Q: What does r2SCAN+rVV10 give for CsIn4Sb5 (Pm)?
A: The theoretical energy band gap is 0.00 eV.

Q: What does HSE06 give for alpha-magnesium pyrovanadate?
A: The theoretical energy band gap is 4.78 eV.

Q: What does HSE06 give for tetragonal plutonium manganese iron silicide (Pu4MnFe3Si4) (P-42m, #111)?
A: The theoretical energy band gap is 0.00 eV.

Task: estimate the HSE06 result for monoclinic Cu2 Hg1 S2 Se2 Sn1 (C2, #5).
Answer: theoretical energy band gap 0.51 eV

Q: What does HSE06 give for cubic intermetallic PtBe (P2_13, #198)?
A: The theoretical energy band gap is 0.00 eV.

Task: estimate the HSE06 result for La15TcO16Se4S8 (Pmm2).
Answer: theoretical energy band gap 2.83 eV

Q: What does HSE06 give for triclinic F2 La2 Li1 Lu1 O8 Si2 (P-1, #2)?
A: The theoretical energy band gap is 7.08 eV.

Task: estimate the HSE06 result for orthorhombic mercury zinc sulfide (HgZn3S4) (Pmn2_1, #31).
Answer: theoretical energy band gap 2.41 eV